We ran r2SCAN on trigonal Nb3V2W4 (space group P-3m1) and found that its Nb 4d electron count per atom (filled states) is 4.3, its centroid of the occupied Nb 4d PDOS (EF = 0) is -2.12 eV, its V 3d electron count per atom (filled states) is 3.8, its centroid of the occupied V 3d PDOS (EF = 0) is -1.46 eV, its W 5d electron count per atom (filled states) is 5.0 and its centroid of the occupied W 5d PDOS (EF = 0) is -2.06 eV. When monoclinic MnAu6Zn2 (space group C2/c) is calculated with r2SCAN, the Mn 3d electron count per atom (filled states) is 5.5, the centroid of the occupied Mn 3d PDOS (EF = 0) is -3.59 eV, the Au 5d electron count per atom (filled states) is 9.8, the centroid of the occupied Au 5d PDOS (EF = 0) is -4.84 eV, the Zn 3d electron count per atom (filled states) is 10 and the centroid of the occupied Zn 3d PDOS (EF = 0) is -7.77 eV. We ran r2SCAN on tetragonal YNiRuSi2 (space group I-4m2) and found that its Si 3p electron count per atom (filled states) is 2.9 and its centroid of the occupied Si 3p PDOS (EF = 0) is -3.87 eV. When Ni8SiB2 (space group C2/m) is calculated with r2SCAN, the Ni 3d electron count per atom (filled states) is 8.8, the centroid of the occupied Ni 3d PDOS (EF = 0) is -2.12 eV, the Si 3p electron count per atom (filled states) is 3.1, the centroid of the occupied Si 3p PDOS (EF = 0) is -4.78 eV, the B 2p electron count per atom (filled states) is 2.8 and the centroid of the occupied B 2p PDOS (EF = 0) is -4.72 eV. When monoclinic HfTi4Rh (space group C2/m) is calculated with r2SCAN, the Hf 5d electron count per atom (filled states) is 3.2, the centroid of the occupied Hf 5d PDOS (EF = 0) is -1.95 eV, the Ti 3d electron count per atom (filled states) is 2.9, the centroid of the occupied Ti 3d PDOS (EF = 0) is -1.45 eV, the Rh 4d electron count per atom (filled states) is 8.3 and the centroid of the occupied Rh 4d PDOS (EF = 0) is -3.53 eV. When Ti3CrCo2 (space group Cmmm) is calculated with r2SCAN, the Ti 3d electron count per atom (filled states) is 2.9, the centroid of the occupied Ti 3d PDOS (EF = 0) is -2.01 eV, the Cr 3d electron count per atom (filled states) is 5.3, the centroid of the occupied Cr 3d PDOS (EF = 0) is -1.60 eV, the Co 3d electron count per atom (filled states) is 7.8 and the centroid of the occupied Co 3d PDOS (EF = 0) is -2.45 eV. When Ti3RhGe2 (space group Immm) is calculated with r2SCAN, the Ge 4p electron count per atom (filled states) is 3.2 and the centroid of the occupied Ge 4p PDOS (EF = 0) is -3.49 eV. When monoclinic Y5GaTe5 (space group C2/m) is calculated with r²SCAN+rVV10, the Y 4d electron count per atom (filled states) is 2.0, the Ga 4s electron count per atom (filled states) is 1.2, the centroid of the occupied Ga 4s PDOS (EF = 0) is -5.74 eV, the Ga 4p electron count per atom (filled states) is 2.7, the centroid of the occupied Ga 4p PDOS (EF = 0) is -0.85 eV and the Te 5s electron count per atom (filled states) is 1.7. We ran r²SCAN+U on tetragonal K3MnBrF6 (space group P4/mbm) and found that its F 2p electron count per atom (filled states) is 5.6 and its mean energy of the filled fluorine 2p states measured from the valence band edge is -2.92 eV. When Na10EuSn12 (space group I-43m) is calculated with r2SCAN, the Eu 5d electron count per atom (filled states) is 1.8, the mean energy of the filled europium 5d states measured from the valence band edge is -3.09 eV, the Eu 4f electron count per atom (filled states) is 6.9, the mean energy of the filled europium 4f states measured from the valence band edge is -0.03 eV, the Sn 5s electron count per atom (filled states) is 1.5 and the mean energy of the filled tin 5s states measured from the valence band edge is -6.76 eV. We ran r²SCAN+U+rVV10 on trigonal K3MgMn2Cl9 (space group P-3m1) and found that its K 3p electron count per atom (filled states) is 6.0, its mean energy of the filled potassium 3p states measured from the valence band edge is -12.11 eV, its Mn 3d electron count per atom (filled states) is 5.2, its mean energy of the filled manganese 3d states measured from the valence band edge is -2.45 eV, its Cl 3p electron count per atom (filled states) is 5.7 and its mean energy of the filled chlorine 3p states measured from the valence band edge is -1.93 eV. When hexagonal ZrTiGe (space group P-62m) is calculated with r2SCAN, the Ge 4p electron count per atom (filled states) is 3.2 and the centroid of the occupied Ge 4p PDOS (EF = 0) is -2.75 eV. When tetragonal BaMgBiSb (space group I4/mmm) is calculated with r²SCAN+rVV10, the Ba 5p electron count per atom (filled states) is 6.0, the centroid of the occupied Ba 5p PDOS (EF = 0) is -13.54 eV, the Bi 6s electron count per atom (filled states) is 1.8, the centroid of the occupied Bi 6s PDOS (EF = 0) is -10.54 eV, the Bi 6p electron count per atom (filled states) is 4.8 and the centroid of the occupied Bi 6p PDOS (EF = 0) is -2.00 eV. When tetragonal V5RhGe2 (space group P-4m2) is calculated with r2SCAN, the V 3d electron count per atom (filled states) is 4.0, the centroid of the occupied V 3d PDOS (EF = 0) is -1.91 eV, the Rh 4d electron count per atom (filled states) is 8.2, the centroid of the occupied Rh 4d PDOS (EF = 0) is -3.93 eV, the Ge 4s electron count per atom (filled states) is 1.3 and the centroid of the occupied Ge 4s PDOS (EF = 0) is -10.11 eV. We ran r²SCAN+U on monoclinic Y2CuPdO6 (space group P2_1/c) and found that its Y 4d electron count per atom (filled states) is 1.2, its mean energy of the filled yttrium 4d states measured from the valence band edge is -3.34 eV, its Cu 3d electron count per atom (filled states) is 9.2, its mean energy of the filled copper 3d states measured from the valence band edge is -3.77 eV, its Pd 4d electron count per atom (filled states) is 7.9 and its mean energy of the filled palladium 4d states measured from the valence band edge is -3.87 eV. We ran r²SCAN+rVV10 on monoclinic C15H14BrNO (space group C2) and found that its N 2p electron count per atom (filled states) is 3.6, its mean energy of the filled nitrogen 2p states measured from the valence band edge is -3.82 eV, its Br 4p electron count per atom (filled states) is 5.0 and its mean energy of the filled bromine 4p states measured from the valence band edge is -2.47 eV. We ran r2SCAN on rhombohedral Mg4Ag3Zn (space group R-3m) and found that its Ag 4d electron count per atom (filled states) is 9.9, its centroid of the occupied Ag 4d PDOS (EF = 0) is -5.46 eV, its Zn 3d electron count per atom (filled states) is 10 and its centroid of the occupied Zn 3d PDOS (EF = 0) is -7.68 eV. We ran r2SCAN on tetragonal Ba2Au3Zn4In (space group P-4m2) and found that its In 5s electron count per atom (filled states) is 1.6, its centroid of the occupied In 5s PDOS (EF = 0) is -5.40 eV, its In 5p electron count per atom (filled states) is 3.1 and its centroid of the occupied In 5p PDOS (EF = 0) is -2.45 eV. When RbPdTeO6 (space group P312) is calculated with r2SCAN, the Rb 4p electron count per atom (filled states) is 6.0, the centroid of the occupied Rb 4p PDOS (EF = 0) is -8.06 eV, the Pd 4d electron count per atom (filled states) is 7.7, the centroid of the occupied Pd 4d PDOS (EF = 0) is -4.00 eV, the Te 5s electron count per atom (filled states) is 0.7 and the centroid of the occupied Te 5s PDOS (EF = 0) is -9.18 eV. We ran r2SCAN on orthorhombic Ba5Eu (space group Cmmm) and found that its Ba 5p electron count per atom (filled states) is 6.0, its centroid of the occupied Ba 5p PDOS (EF = 0) is -14.65 eV, its Eu 5d electron count per atom (filled states) is 1.5, its centroid of the occupied Eu 5d PDOS (EF = 0) is -0.55 eV, its Eu 4f electron count per atom (filled states) is 7.0 and its centroid of the occupied Eu 4f PDOS (EF = 0) is -0.48 eV. We ran r²SCAN+rVV10 on trigonal Cs3KZn2Br8 (space group P-3m1) and found that its Cs 5p electron count per atom (filled states) is 6.0, its mean energy of the filled cesium 5p states measured from the valence band edge is -6.72 eV, its K 3p electron count per atom (filled states) is 6.0, its mean energy of the filled potassium 3p states measured from the valence band edge is -11.94 eV, its Zn 3d electron count per atom (filled states) is 10 and its mean energy of the filled zinc 3d states measured from the valence band edge is -5.19 eV. We ran r2SCAN on MnNi3 (space group Pmmn) and found that its Mn 3d electron count per atom (filled states) is 5.7, its centroid of the occupied Mn 3d PDOS (EF = 0) is -2.55 eV, its Ni 3d electron count per atom (filled states) is 8.8 and its centroid of the occupied Ni 3d PDOS (EF = 0) is -2.18 eV. We ran r2SCAN on tetragonal MgGaAlO4 (space group P4_122) and found that its Ga 4s electron count per atom (filled states) is 0.5, its mean energy of the filled gallium 4s states measured from the valence band edge is -5.51 eV, its Ga 4p electron count per atom (filled states) is 0.8, its mean energy of the filled gallium 4p states measured from the valence band edge is -3.46 eV, its Al 3p electron count per atom (filled states) is 0.7 and its mean energy of the filled aluminum 3p states measured from the valence band edge is -3.12 eV. We ran r2SCAN on orthorhombic KLaF4 (space group Pnma) and found that its K 3p electron count per atom (filled states) is 6.0, its mean energy of the filled potassium 3p states measured from the valence band edge is -9.16 eV, its La 5d electron count per atom (filled states) is 0.9, its mean energy of the filled lanthanum 5d states measured from the valence band edge is -1.88 eV, its La 4f electron count per atom (filled states) is 0.2 and its mean energy of the filled lanthanum 4f states measured from the valence band edge is -1.14 eV.